the reaction W(CH3)(CH)* → W(CH3)* + CH* on W(110)
functional: r2SCAN+rVV10//rev-vdW-DF2
remark: the same calculation in rev-vdW-DF2 missed its lab check
activation barrier relative to the adsorbed reactant: 0.92 eV

the aqueous conversion of [Ir(C2H7NO)(H2O)4]³⁺ (octahedral, singlet, ligand bound by 1 alcohol OH and 1 amine N, protonated at coordinated alcohol O) to [Ir(C2H7NO)(H2O)5]³⁺ (octahedral, singlet, ligand bound by 1 amine N, protonated at alcohol O), balanced by liquid water; ligand, in any protonation state: ethanolamine
functional: ωB97M-V/SMD//B3LYP-D4 with no outer waters
remark: not checked against measurements
ΔG° at 25 °C: 16.4 kJ/mol